Simulation summary

Within HSE06 hybrid DFT, the Y_{Hf} defect in HfNiP (Pnma) (1 in 8) is found to have a mean density of states in a window of roughly ±0.4 eV centred on EF of 0.330 states/eV per atom. Within HSE06 hybrid DFT, TaRh3 (R-3m) is found to have a mean density of states in a window of roughly ±0.4 eV centred on EF of 0.458 states/eV per atom. Within vdW-DF2, Ta4V9 (R-3m) is found to have a mean density of states in a window of roughly ±0.4 eV centred on EF of 1.267 states/eV per atom. Within HSE06 hybrid DFT, the v_{Ni}^0 defect (4-fold site) in Ca2PdNi3As4 (P-4m2) (30-atom cell) is found to have a mean density of states in a window of roughly ±0.4 eV centred on EF of 0.388 states/eV per atom.